| formula | case | functional | remark | vertical CTL (+1 → +2) referenced to the VBM of a-InGaZn$_{4}$O$_{7}$ [eV] | Franck-Condon relaxation energy in charge state +2 after the vertical transition from +1 [eV] | ΔQ between the relaxed geometries of charge states +2 and +1 [amu^½ Å] |
|---|---|---|---|---|---|---|
| W on Hf's site near the interface of amorphous HfO2 on amorphous InGaZn4O7 | 0.6 Å into the amorphous HfO2 from interface 1, at a site bonded to 5 O | HSE | one site in one model; one charge is only metastable; this method missed its lab check; includes rebonding | 1.77 | 1.15 | 5.7 |